{"compound": "PdSi2P3", "space_group": "Imm2", "system": "S substituting for P (next to 2 Pd and 2 Si), 1 in 15", "method": "WC", "remark": "doubtful: the average over energy may be far from the value at the Fermi level itself, and can even change the other way", "density of states within about 0.4 eV of the Fermi level [states/eV per atom]": 0.169}
{"compound": "TaW2S4Te2", "space_group": "Cm", "method": "r2SCAN+D3(BJ)", "density of states within about 0.4 eV of the Fermi level [states/eV per atom]": 0.326}
{"compound": "Ca₈Mg₂Rh", "space_group": "C2/m, no. 12", "method": "r²SCAN", "density of states within about 0.4 eV of the Fermi level [states/eV per atom]": 0.871}
{"compound": "Pt₂CuGa", "space_group": "P4/mmm, no. 123", "system": "neutral gallium-site vacancy (VGa), periodic cell with 32 atoms", "method": "r2SCAN+SOC", "density of states within about 0.4 eV of the Fermi level [states/eV per atom]": 0.346}
{"compound": "YSb₁₅", "space_group": "R3m, no. 160", "method": "PBEsol", "density of states within about 0.4 eV of the Fermi level [states/eV per atom]": 0.219}
{"compound": "CuMn₄GaSe₈", "space_group": "I4̄m2, no. 119", "system": "neutral nitrogen in an interstitial position (Nᵢ), periodic cell with 28 atoms", "method": "HSE06", "density of states within about 0.4 eV of the Fermi level [states/eV per atom]": 0.251, "spin polarisation near the Fermi level [%]": 97.80, "net spin moment of the cell [μB]": 31, "largest spin moment on one atom [μB]": 4.195}
{"compound": "TiMo2TaSi4", "space_group": "Pmm2", "system": "V substituting for Mo (next to 2 Mo, 6 Si and 4 Ta), 1 in 8", "method": "optB88-vdW", "density of states within about 0.4 eV of the Fermi level [states/eV per atom]": 0.502}
{"compound": "TaIr", "space_group": "Pmma, no. 51", "method": "r2SCAN+SOC", "density of states within about 0.4 eV of the Fermi level [states/eV per atom]": 0.752}